| Compound | Space group | Theory | Shear modulus [GPa] | E [GPa] |
|---|---|---|---|---|
| Na2LiTaNb2O6 | R3m | r²SCAN | 93 | 235 |